4H-SiC (P63mc) was studied in non-SCC DFTB (tight binding), where its E − E(R3m) equals 2.14 meV atom⁻¹.